DFT results

Crystal; Symmetry; Case; Theory; Remark; Result
PtSi (platinum silicide); Pnma, orthorhombic; (201) facet, outer planes as cut: Si/Pt/PtSi/PtSi at depths of 0.0/0.3/0.6/1.7 Å, axes: 5.7 × 3.6 × 6.0 Å; RPBE//rev-vdW-DF2; not checked against measurements; surface formation energy 1.4 J m-2
dissociative electron attachment to gas-phase CH2I2 yielding I⁻ and CH2I; -; -; ωB97M-V//ωB97X-D3(BJ); not checked against measurements; 0 K thermochemical threshold energy -0.83 eV